Simulation summary

gaseous SeH(NMe2), name: (dimethylamido)hydridoselenium | binary-encounter-Bethe (BEB) theory on Hartree-Fock orbitals with an ωB97M-V threshold (remark: not checked against measurements) | peak total electron-impact ionization cross section 12.0 Å² | electron energy at the peak of the ionization cross section 70 eV